{"formula": "Mn2RuCo", "sg": "Pmmm", "xc": "r2SCAN meta-GGA", "calculated band gap [eV]": 0.00}
{"formula": "Na2Nb2O3Te3", "sg": "R3m", "xc": "HSE06 hybrid DFT", "calculated band gap [eV]": 0.00}
{"formula": "Hf2SnO6", "sg": "P-3m1", "xc": "LDA (VWN)", "calculated band gap [eV]": 2.59}
{"formula": "sodium metaantimonate", "sg": "P4/mbm", "expt.": "NaSbO3 (ilmenite, R-3): band gap = 3.6 eV", "xc": "r2SCAN meta-GGA", "calculated band gap [eV]": 1.18}
{"formula": "rutile tin(IV) oxide", "expt.": "band gap = 3.5 eV (n-type electrode)", "xc": "GW (G0W0@PBE)", "calculated band gap [eV]": 2.47}
{"formula": "Co2GeSi", "sg": "P2_1", "xc": "DFT (PBE)", "calculated band gap [eV]": 0.00}
{"formula": "GeScSbTe4", "sg": "I-4m2", "case": "+0.75% [001] uniaxial strain", "xc": "DFT-LDA", "calculated band gap [eV]": 0.00}
{"formula": "PbGe9", "sg": "Cm", "xc": "GFN1-xTB (tight binding)", "calculated band gap [eV]": 0.00}
{"formula": "SnSi2", "sg": "P3m1", "xc": "PBE0", "calculated band gap [eV]": 1.18}
{"formula": "InAlSe3", "sg": "R-3", "xc": "HSE06@PBE", "calculated band gap [eV]": 0.85}
{"formula": "LiAu2", "sg": "P-3m1", "xc": "optB88-vdW", "calculated band gap [eV]": 0.00}
{"formula": "AuGaSe2", "sg": "P3m1", "xc": "optB88-vdW", "calculated band gap [eV]": 0.00}
{"formula": "W2MoO9", "sg": "Cmmm", "case": "-1.5% [010] uniaxial strain", "xc": "HSE06@PBE", "calculated band gap [eV]": 1.87}
{"formula": "CdZn2S2Se", "sg": "P3m1", "xc": "HSE06@PBE", "calculated band gap [eV]": 1.63}
{"formula": "Be2Zn2STe3", "sg": "Cm", "case": "+2% biaxial strain in the (001) plane", "xc": "HSE06@PBE", "calculated band gap [eV]": 2.05}
{"formula": "hexagonal gadolinium sesquioxide", "sg": "P-3m1", "case": "-1.5% [1-100] uniaxial strain", "expt.": "unstrained Gd2O3 (Ia-3): band gap = 5.5 eV", "xc": "HSE06+D3(BJ)", "calculated band gap [eV]": 5.49}
{"formula": "rock-salt stannous selenide", "sg": "Fm-3m", "expt.": "SnSe (orthorhombic, Pnma): band gap = 0.9 eV", "xc": "TPSS", "calculated band gap [eV]": 0.00}
{"formula": "CdZnS2", "sg": "P3m1", "xc": "HSE06@PBE", "calculated band gap [eV]": 2.44}
{"formula": "TiNbAl6", "sg": "C2/m", "case": "+2% biaxial strain in the (100) plane", "xc": "DFT-LDA", "calculated band gap [eV]": 0.00}
{"formula": "boron nitride", "sg": "F-43m", "expt.": "band gap = 6.4 eV (cubic)", "xc": "DFT (PBEsol)", "calculated band gap [eV]": 4.29}
{"formula": "CaCdCo4O8", "sg": "F-43m", "case": "+2% biaxial strain in the (001) plane", "xc": "HSE06 hybrid DFT", "calculated band gap [eV]": 3.58}
{"formula": "Cd2SeTe", "sg": "P4/mmm", "xc": "DFT (PBEsol)", "calculated band gap [eV]": 0.00}
{"formula": "HfSi2", "sg": "Fm-3m", "expt.": "HfSi2 (Cmcm): band gap = 0 eV (metallic, no gap)", "xc": "r2SCAN meta-GGA", "calculated band gap [eV]": 0.00}
{"formula": "GaAlAs2", "sg": "P3m1", "case": "+3.6% biaxial strain in the (0001) plane", "xc": "GW (G0W0@PBEsol)", "calculated band gap [eV]": 0.97}